{"compound": "In2SeS", "space_group": "P-6m2", "method": "LDA (VWN)", "remark": "doubtful: the gap is so narrow that the bands may be inverted", "hole conductivity effective mass (directional harmonic mean) [m_e]": 0.105}
{"compound": "ordered Hf₀.₂₅Zr₀.₇₅O₂", "space_group": "Pmm2", "system": "+3% (001) biaxial strain, out-of-plane dimension fixed", "method": "vdW-DF-cx", "remark": "doubtful", "hole conductivity effective mass (directional harmonic mean) [m_e]": 1.401}
{"compound": "ordered Ga₀.₅Al₀.₅N", "space_group": "P3m1", "system": "+1.5% (112̄0) biaxial strain, out-of-plane dimension fixed", "method": "PBE", "hole conductivity effective mass (directional harmonic mean) [m_e]": 0.591, "energy relative to the unstrained structure [meV per atom]": 6.597, "direction-averaged in-plane stress σip (positive for tension) [GPa]": 6.283}
{"compound": "SrFe₂P₄O₁₄", "space_group": "P1̄", "system": "(001) plane strained biaxially by +1.5%", "method": "rSCAN", "remark": "not the ground state", "hole conductivity effective mass (directional harmonic mean) [m_e]": 1.737, "highest spin magnetic moment among all atomic sites [μB]": 4.212}
{"compound": "ordered In₀.₇₅Al₀.₂₅N", "space_group": "Pm", "method": "r2SCAN+D4", "hole conductivity effective mass (directional harmonic mean) [m_e]": 0.276}
{"compound": "Ba₃HfTi₂O₉", "space_group": "Pmm2", "system": "(001) plane strained biaxially by +1.6%", "method": "r²SCAN", "remark": "doubtful", "hole conductivity effective mass (directional harmonic mean) [m_e]": 1.293, "energy relative to the unstrained structure [meV per atom]": 6.749}
{"compound": "ordered Zr₀.₅Hf₀.₅S₁.₅Se₀.₅", "space_group": "P3m1", "method": "PBE+D3(BJ)", "hole conductivity effective mass (directional harmonic mean) [m_e]": 0.298}
{"compound": "Cs₂LiVS₄", "space_group": "Fddd", "system": "-1.2% uniaxial strain parallel to [010]", "method": "GLLB-SC", "hole conductivity effective mass (directional harmonic mean) [m_e]": 2.534}
{"compound": "HfGeSi₂O₈", "space_group": "Immm", "method": "LAK", "hole conductivity effective mass (directional harmonic mean) [m_e]": 1.562, "modulus of rigidity (Hill average) [GPa]": 143.8, "Hill-averaged Young's modulus [GPa]": 365.5, "VRH Poisson's ratio": 0.271, "longitudinal wave velocity of the polycrystalline aggregate [km/s]": 8.487}
{"compound": "SiSe₂", "space_group": "I4̄2d", "system": "in the unit cell of SiS₂", "method": "PBEsol", "hole conductivity effective mass (directional harmonic mean) [m_e]": 0.379}
{"compound": "ordered AlAs₀.₅Sb₀.₅", "space_group": "Pmn2₁", "system": "-4.5% uniaxial strain parallel to [010]", "method": "PBE+D3(BJ)", "remark": "doubtful", "hole conductivity effective mass (directional harmonic mean) [m_e]": 0.207}
{"compound": "ZnSe", "space_group": "P3m1", "method": "r²SCAN", "hole conductivity effective mass (directional harmonic mean) [m_e]": 0.291, "experiment": "ZnSe (phase not stated): hole mass 0.6 m_e (300 K, zincblende and wurtzite not distinguished)"}
{"compound": "ordered Ge₀.₂₅Si₀.₇₅O₂", "space_group": "C2", "system": "-1.6% uniaxial strain parallel to [010]", "method": "PBEsol", "hole conductivity effective mass (directional harmonic mean) [m_e]": 2.411, "energy relative to the unstrained structure [meV per atom]": 0.788, "tension-positive uniaxial stress [GPa]": -0.705}
{"compound": "ordered Hf₀.₅Zr₀.₅O₂", "space_group": "Pc", "system": "(100) plane strained biaxially by -2%", "method": "PBEsol", "remark": "doubtful", "hole conductivity effective mass (directional harmonic mean) [m_e]": 2.696}
{"compound": "PbAl2S4", "space_group": "Cccm", "system": "+1% biaxial strain in the (001) plane", "method": "PBEsol", "hole conductivity effective mass (directional harmonic mean) [m_e]": 0.785, "energy relative to the unstrained structure [meV per atom]": 1.205, "direction-averaged in-plane stress σip (positive for tension) [GPa]": 0.928}
{"compound": "ordered WS₀.₇₅Se₁.₂₅", "space_group": "P3m1", "system": "(0001) plane strained biaxially by +2%", "method": "LDA", "hole conductivity effective mass (directional harmonic mean) [m_e]": 0.767}